Simulation summary

We ran GGA-PBEsol on a (0001) film of RuIr2Co2 (about 10 Å thick (on the ordered crystal's own axes), with Rh for the outermost Ir) (remark: doubtful) and found that its N(E) within ~0.2 eV of E$_F$ is 1.473 states/eV per atom.
We ran rMS-RPBEl on a cubic Y$_2$PdGa(110) slab in #225 (12.4 Å film) and found that its N(E) within ~0.2 eV of E$_F$ is 0.742 states/eV per atom.
We ran GGA-PBEsol on an orthorhombic Mn$_5$FeCo$_6$(010) slab in #65 (6.0 Å film) and found that its N(E) within ~0.2 eV of E$_F$ is 1.227 states/eV per atom, its spin polarisation near the Fermi level is 27.64 % and its maximum site-projected spin moment is 3.227 Bohr magnetons.
We ran GGA-PBEsol on the (11-20) surface of Ti3VC2P2 in P3m1 (4.7 Å film) and found that its N(E) within ~0.2 eV of E$_F$ is 0.561 states/eV per atom.